Simulation summary

According to r²SCAN on HSE06 geometries, a defect pair of a La dopant on a Hf site and an In dopant on a Hf site in monoclinic HfO2 (P21/c) (defect charge -1, electron spin 1/2, point symmetry ~C1) (remark: this charge is never the stable one) has an integrated spin density summed over all Hf sites of -0.02 electrons, an integrated spin density summed over all In sites of -0.01 electrons, an integrated spin density summed over all La sites of 0.03 electrons and an integrated spin density summed over all O sites of 1.00 electrons.